Calculated properties

Ag(111)/wz-ZnO(0001)/Ag(111) heterostructure under short-circuit conditions, 8 cation planes in the film, lattice mismatch taken up by straining the fcc silver, sharp-interface monodomain model; PBEsol with a finer k-mesh on r2SCAN+rVV10 geometries (remark: the same calculation in r2SCAN+rVV10 missed its lab check; sensitive to the k-mesh; a band edge is near the Fermi level in r2SCAN+rVV10, so carriers may spill into the film; includes any change in the interface's bonding); Φn(P away from electrode) − Φn(P toward electrode): 0.26 eV
Rh(cyclo[CH2CHCHCHCHCH])* on Rh(100); r2SCAN+rVV10//rev-vdW-DF2 (remark: the same calculation in rev-vdW-DF2 missed its lab check; a bond is so stretched that an adsorbate may be little more than its pieces); formation energy E_f with respect to solid rhodium and gaseous CH4 and H2: 5.18 eV
InP (F-43m) with N replacing 1.56% of the P atoms (3.1×10²⁰ cm⁻³), periodically repeated neutral impurity, at the pure host's r2SCAN+rVV10 lattice constants, SOC not included; TASK on r2SCAN geometries (remark: the same calculation in HSE06 missed its lab check); calculated change in the gap between the host-like VBM and CBM on doping: -0.398 eV
hydroxylated (101) face of α-cristobalite SiO2 with 4.9 OH nm⁻² present as single silanols, band of the bend of OH bonded to Si (mixed with the Si-O stretch of OH bonded to Si; motion of the slab's own bonds; 4 modes per cell) at the reacting site before the step O-H* + HfCp2Cl2 → O-Hf(C5H5)2Cl* + HCl, cell area 1.6 nm²; rev-vdW-DF2 (remark: such values missed their lab check in r2SCAN+rVV10); intensity-weighted mean harmonic frequency: 977 cm-1
diamond cubic Si [Fd-3m], S on Si's site next to interstitial F, charge 0, spin 1/2, about Cs symmetry, nucleus: F with 1 Si at 1.62 Å, part of the defect, 3.24 Å from the atom with the most spin; DFT-HSE06 (remark: probably depends on the cell's size; sensitive to the k-mesh; rough, as it's sensitive to the k-mesh; in a test radical the isotropic part was over 25% off the all-electron value); ¹⁹F principal hyperfine coupling constant (smallest in magnitude): 34.0 MHz; middle-magnitude ¹⁹F HFC tensor principal component: 34.6 MHz; principal fluorine-19 hyperfine coupling of greatest magnitude: 42.7 MHz; core-polarization contribution to the isotropic ¹⁹F hyperfine constant: 0.20 MHz
Ge_i near the HfO2/SiO2/Si0.75Ge0.25(001) interface (Si0.75Ge0.25 strained to Si), 0.9 Å into the Si0.75Ge0.25 from interface 4, the lower (001) face of Si0.75Ge0.25 against SiO2, bonded to 3 O at charge +2, bonded to 2 Si at charge -1; TASK (remark: one site in one model; shallow levels aren't counted); lowest-energy charge state over the entire Si0.75Ge0.25 bandgap: 0.00 e
C1 Si1 [F-43m, #216], Si-site Cu at the Si core of the 90° Lomer dislocation, Burgers vector 1/2⟨110⟩, line along ⟨110⟩, glide plane (001), core structure: 5/7 ring, one defect per 12.3 Å of line; HSE06 on r2SCAN geometries (remark: not checked against measurements; the crystal between the cell's cores is strongly sheared); 0/-1 charge-state transition energy in the bulk crystal, away from the dislocation, referenced to the bulk valence band edge: 1.39 eV; -1/-2 charge-state transition energy in the bulk crystal, away from the dislocation, referenced to the bulk valence band edge: 1.93 eV
HCHO* → HCO* + H* on Ir(111) already carrying 2.9 × 10¹⁴ CH2CHCH2/cm², surface cell area 1.03 nm²; rev-vdW-DF2 (remark: this method missed its lab check on clean surfaces' barriers; any barrier to entering the layer is left out; the saddle is mainly another motion than the bond's breaking); apparent activation barrier, referenced to the gas-phase reactant: -0.94 eV
a-ZrF4, reaction Zr(hfac)3* + F* → Zr vacancy + ZrF(hfac)3(g) at a top Zr atom (originally bonded to 6 F), 1.39 nm² surface cell; r2SCAN+rVV10 (remark: not checked against measurements; a state may be metastable; crowded by its periodic images; one site of one small amorphous model); energy change on desorption of the etch product: 2.86 eV
MgO [Fm-3m], N on O's site next to Sc on Mg's site, in its lowest form at each charge; DFT-HSE06 (remark: the pair may not be bound; the supercell may bias an open shell's anisotropy; not checked against measurements); formation enthalpy change ΔHf of the defect (q = +2, EF = E_VBM) at -1.5% hydrostatic volumetric strain: 166 meV; formation enthalpy change ΔHf of the defect (q = +2, EF = E_VBM) at +1.5% hydrostatic volumetric strain: -161 meV; change in defect formation energy at -2% biaxial strain in the (001) plane, most favorable orientation, charge state +2, Fermi level at the VBM: 420 meV; change in defect formation energy at +2% biaxial strain in the (001) plane, most favorable orientation, charge state +2, Fermi level at the VBM: -236 meV; formation energy at -1% strain under [110] uniaxial stress relative to the unstrained crystal, charge state +2, energetically most favourable orientation, Fermi level at the valence band maximum: 122 meV; formation energy at +1% strain under [110] uniaxial stress relative to the unstrained crystal, charge state +2, energetically most favourable orientation, Fermi level at the valence band maximum: 17 meV
dmap adsorbed on Al/Cu-terminated η2-CuAl(001) (axes b < c < a), dmap: 1-dimethylamino-2-propoxide; optB88-vdW//rev-vdW-DF2 (remark: the same calculation in rev-vdW-DF2 missed its lab check); formation energy referenced to gas-phase CH4, H2O, NH3 and H2: 1.89 eV
short-circuited TiC(111)/Pca2_1-Hf0.5Zr0.5O2(001)/TiC(111) heterostructure with each electrode terminated by its Ti plane, 8 cation planes thick, ordered alloy, rock-salt TiC strained to fit the film, abrupt single-domain model, polarization counted from cubic fluorite, polarized from bottom to top, with one O moved from the film's outermost layer into the electrode at the top interface, one per 79 Å², neutral cell; PBEsol with a finer k-mesh on r2SCAN+rVV10 geometries (remark: the same calculation in r2SCAN+rVV10 missed its lab check; an electrode reconstructed; the defect may be spread over several sites; the film became distorted at an interface); energy cost of moving the O atom from the film into the electrode: 0.39 eV